DFT results

crystal; case; method; remark; result
product complex of the gas-phase protolysis Ir(acac)(CO)2 + PH3 → Ir(PH2)(CO)2 + Hacac; "singlet; Hacac: acetylacetone (enol), acac: acetylacetonate"; ωB97X-D3(BJ); -; "H-O distance (bond that the reaction forms) 0.99 Å; H-O Mayer bond order (bond that the reaction forms) 0.91"
gas-phase silylation Rh(hfac)(CO)2 + SiH2Cl2 → Rh(SiHCl2)(CO)2 + Hhfac; Hhfac: hexafluoroacetylacetone (enol), hfac: hexafluoroacetylacetonate; ωB97X-D3(BJ); an atom bridges the metal and another atom in the product; "H-O distance (new bond in the second product) 0.99 Å; H-O Mayer bond order (new bond in the second product) 0.88"
transition state of the gas-phase protolysis MoO2(acac)2 + HCl → MoO2(acac)Cl + Hacac; "singlet path; Hacac: acetylacetone (enol), acac: acetylacetonate"; ωB97X-D3(BJ); -; "H-O distance (forming bond) 1.71 Å; H-O Mayer bond order (forming bond) 0.06"
intermediate of the gas-phase silylation Pt(acac)2 + SiH2Cl2 → Pt(SiHCl2)(acac) + Hacac; "singlet, whose only reacting bonds are the old Pt-O and the new Pt-Si; Hacac: acetylacetone (enol), acac: acetylacetonate"; ωB97X-D3(BJ); -; "H-O distance (bond that the reaction forms) 2.48 Å; H-O Mayer bond order (bond that the reaction forms) 0.00"
transition state of the gas-phase protolysis Ir(acac)(cod) + HCOOH → Ir(HCOO)(cod) + Hacac; "singlet path; Hacac: acetylacetone (enol), acac: acetylacetonate, cod: 1,5-cyclooctadiene"; ωB97X-D3(BJ); -; "H-O distance (forming bond) 1.26 Å; H-O Mayer bond order (forming bond) 0.44"
reactant complex of the gas-phase protolysis Rh(C2H4)2(acac) + PH3 → Rh(C2H4)2(PH2) + Hacac; "singlet; Hacac: acetylacetone (enol), acac: acetylacetonate"; ωB97X-D3(BJ); -; "H-O distance (bond that the reaction forms) 2.93 Å; H-O Mayer bond order (bond that the reaction forms) 0.00"
gas-phase reaction Mo(CO)5 + Si(OH)(NH2)3 → MoH(OSi(NH2)3)(CO)5; "second reactant: a molecular model of a silanol on nitride; surface modeled: silicon nitride"; ωB97X-D3(BJ); the path may end in a higher isomer of the product; "H-O distance (broken bond, in the product) 3.65 Å; H-O Mayer bond order (broken bond, in the product) 0.00; Mo-H Mayer bond order (new bond in the product) 0.69"
TS of the addition channel leading to W(HCOO)(OH)Cl4 in the gas-phase reaction of WOCl4 with HCOOH; on the singlet surface; ωB97X-D3(BJ); -; "H-O distance (breaking bond) 3.90 Å; H-O Mayer bond order (breaking bond) 0.00; W-O distance (forming bond) 1.89 Å; W-O Mayer bond order (forming bond) 1.05; H-O distance (forming bond) 0.96 Å; H-O Mayer bond order (forming bond) 0.91"
the reactant complex of the gas-phase protolysis Ir(acac)(cod) + (CH3)3CNH2 → Ir((CH3)3CNH)(cod) + Hacac; "singlet; Hacac: acetylacetone (enol), acac: acetylacetonate, cod: 1,5-cyclooctadiene"; ωB97X-D3(BJ); -; "H-O distance (bond that the reaction forms) 2.50 Å; H-O Mayer bond order (bond that the reaction forms) 0.00"